- W2SSe2Te in Cm, no. 8, ultrathin sheet, 1 layer: HSE06@PBE (remark: doubtful) conduction band minimum below the vacuum level 3.0 eV
- Pd3PtGe4 in Pm: SevenNet-0 (machine-learned potential) Voigt–Reuss–Hill shear modulus 18.10 GPa, isotropic Young's modulus in the Voigt–Reuss–Hill (VRH) scheme 51.46 GPa, highest Gamma-point phonon wavenumber of the calculated cell 192.1 cm^-1, mixing enthalpy with respect to Pnma PtGe and Pnma PdGe -2.357 meV/atom
- WGe2 in I4/mmm, no. 139, neutral H interstitial, 27-atom cell: PBEsol max. displacement of host atoms 0.172 Å
- half-Heusler VCoSb, neutral vanadium monovacancy, 24-atom cell: PBEsol total spin magnetic moment of the cell 2.985 μ_B, largest local spin magnetic moment μ_spin 0.613 μ_B
- Ta2NbAl9 in C2/m, no. 12, neutral Al monovacancy (site 2 of 4), 24-atom cell: PBE D(E) averaged from about 0.4 eV below to about 0.4 eV above E_F 0.367 states/eV per atom
- rock-salt AgCl in Fm-3m, (001) surface, 5.4 Å film: LDA (remark: doubtful: it includes the strain energy of another functional's geometry) surface formation energy 0.3 J m⁻²
- Hf2TaNbC4 in P4/mmm, no. 123, (110) face, 9.1 Å film: PBE mean nearest-neighbour (NN) spacing 2.203 Å, height difference between the highest and lowest nuclei in the film 6.898 Å, shortest interatomic contact 2.069 Å
- zinc-blende SnC: GW (G0W0 from PBE) theoretical band gap 1.2 eV
- Ge4SSe2Te in Pm, no. 6, neutral Te monovacancy, 32-atom cell: rev-vdW-DF2 theoretical maximum bandgap in the neighbourhood of the Fermi energy 0.464 eV, theoretical energy of the lowest unoccupied state relative to the highest occupied state 0.464 eV
- Mg2SnBr6 in C2/m, no. 12: PET-OMat-S+D3(BJ) (machine-learned potential) atomic volume 29 Å^3/atom
- CaZn2AsBi in P3m1, no. 156, neutral interstitial Bi, 30-atom cell: PBEsol D(E) averaged from about 0.4 eV below to about 0.4 eV above E_F 0.178 states/eV per atom
- CuAu-I In0.5Al0.5As, neutral As-on-Al antisite defect, under +2% of biaxial strain in the (001) plane, 32-atom cell, from the pure elements: SevenNet-l3i5+D3(BJ) (machine-learned potential) formation energy E_f 1.6 eV
- NbMo2 in Fmmm, no. 69, (100) face, 8.0 Å film: r2SCAN (remark: doubtful: it includes the strain energy of another functional's geometry) surface formation energy 3.3 J m⁻²
- ZrSi2 in Cmcm, no. 63, Ga atom occupying a Si lattice site (next to 4 Si and 4 Zr), under +1.2% of biaxial strain in the (001) plane, 1 in 20: PBE lattice parameter a 3.750 Å, lattice parameter b 14.98 Å, c 3.659 Å, mean dopant-site bond length (CN = 8) 2.764 Å, per-atom volume change ΔV/V_0 0.164 %
- Ag2Cu3Al5 in C2/m, no. 12, (010) face, 8.3 Å film: PBEsol D(E) averaged from about 0.2 eV below to about 0.2 eV above E_F 0.382 states/eV per atom
- Ti6C5N in C2/m: LDA (remark: without LO-TO splitting) ω_max(Γ) 746 cm^-1